1. B2 MgY: WC density of states within about 0.2 eV of the Fermi energy 1.308 states/eV per atom, mean Fermi velocity ⟨vF⟩ 2.823 10⁵ m/s
2. TiMoNiGa5 in Pmm2: r2SCAN meta-GGA density of states within about 0.2 eV of the Fermi energy 0.617 states/eV per atom
3. tetragonal HfNbPbTi in P4mm, No. 99: HSE06 hybrid DFT density of states within about 0.2 eV of the Fermi energy 0.440 states/eV per atom, mean Fermi velocity ⟨vF⟩ 5.202 10⁵ m/s, G_Hill 56.96 GPa, Hill-averaged Young's modulus 148.3 GPa, elastic constant C11 185.4 GPa, elastic constant C12 109.2 GPa
4. cubic GeSc4Te3 in Pm-3m, No. 221: DFT (PBEsol) (remark: doubtful) density of states within about 0.2 eV of the Fermi energy 0.443 states/eV per atom
5. rhombohedral NTi2Tl in R3m, No. 160: vdW-DF2 density of states within about 0.2 eV of the Fermi energy 0.628 states/eV per atom, mean Fermi velocity ⟨vF⟩ 2.420 10⁵ m/s
6. tetragonal CuHf4Mn in P4/mmm, No. 123, +1% uniaxial deformation along [100]: DFT (PBEsol) (remark: doubtful) density of states within about 0.2 eV of the Fermi energy 1.279 states/eV per atom, largest local spin magnetic moment μ_spin 0.365 μB
7. tetragonal Al6CoLa in P4/mmm, No. 123, same cell size and shape as LaCoGa6: DFT-LDA density of states within about 0.2 eV of the Fermi energy 0.411 states/eV per atom
8. monoclinic Al3As2InN2 in Cm, No. 8: DFT-LDA density of states within about 0.2 eV of the Fermi energy 0.062 states/eV per atom
9. monoclinic AsB3InP3 in Cm, No. 8, ε_biax = +0.5% in the (001) plane: DFT (PBEsol) density of states within about 0.2 eV of the Fermi energy 0.058 states/eV per atom, strain energy per atom 0.422 meV/atom, mean in-plane stress σ∥ (positive = tensile) 1.007 GPa
10. monoclinic Au3GaMn in P2_1/m, No. 11: r2SCAN+rVV10 density of states within about 0.2 eV of the Fermi energy 0.283 states/eV per atom, near-EF spin polarization -8.24 %, largest local spin magnetic moment μ_spin 4.287 μB
11. tetragonal CaO6RuSr2 in I4/m, No. 87, -2.4% biaxial strain in (001), no Poisson relaxation: r2SCAN meta-GGA density of states within about 0.2 eV of the Fermi energy 0.257 states/eV per atom, near-EF spin polarization 99.97 %, largest local spin magnetic moment μ_spin 1.178 μB, strain energy per atom 13.74 meV/atom, mean in-plane stress σ∥ (positive = tensile) -7.311 GPa
12. ZnNi3S4 in P-43m: OFR2 density of states within about 0.2 eV of the Fermi energy 0.869 states/eV per atom
13. tetragonal Bi2In3P in P4/mmm, No. 123: DFT (PBEsol) density of states within about 0.2 eV of the Fermi energy 0.514 states/eV per atom
14. cubic AsCu3S4 in P-43m, No. 215, ε_biax = -0.8% in the (001) plane: BEEF-vdW density of states within about 0.2 eV of the Fermi energy 0.402 states/eV per atom, strain energy per atom 0.613 meV/atom, mean in-plane stress σ∥ (positive = tensile) -0.603 GPa
15. orthorhombic As3In4N in Pmm2, No. 25: r2SCAN meta-GGA density of states within about 0.2 eV of the Fermi energy 0.030 states/eV per atom
16. MoS2Se2Ta, 2D sheet: HSE06 hybrid DFT density of states within about 0.2 eV of the Fermi energy 0.296 states/eV per atom